Mn22FeC6 in Fm-3m | r²SCAN | DOS at EF: 0.58 per eV per atom
Y6RhCu5 in Cmmm | r²SCAN | interband imaginary permittivity ε″ at 3 eV: 7.7 | interband imaginary permittivity ε″ at 5 eV: 10